DFT results

rhombohedral LiCd₂BrCl₄ [R3m, No. 160] by a learned potential, harmonic, on a structure that the potential relaxed and DFT didn't -> lowest Γ-point optical phonon frequency from a machine-learned potential (negative if imaginary) 18 cm⁻¹, maximum phonon frequency at Γ from a machine-learned interatomic potential (no NAC) 457 cm⁻¹, lowest phonon frequency at cell-doubling wavevectors from a machine-learning potential (negative if imaginary) 9 cm⁻¹, most negative phonon frequency (MLIP, 0 if no imaginary modes) 0 cm⁻¹, highest phonon frequency from a machine-learned interatomic potential 525 cm⁻¹, ⟨ωph⟩ (ML potential) 160 cm⁻¹